Simulation summary

Formula  Symmetry  Theory  net spin moment [μB per atom]
RbCeCuBr6  P-1, no. 2  r2SCAN+rVV10  0.00